Calculated properties

1. ZrW₂MoSe₃S₅ (Pm): HSE06+D3(BJ) (remark: doubtful: it includes the strain energy of another functional's geometry) ZrW₂MoS₈–ZrW₂MoSe₈ mixing energy (Pmm2 endmembers as reference) 8.989 meV atom⁻¹